Computed values

At the r2SCAN level, silver hexafluoroarsenate(V) (R-3m) shows a density of 4.88 g/cm³, an energy above competing phases of -111 meV/atom and a cohesive energy of 3.45 eV/atom.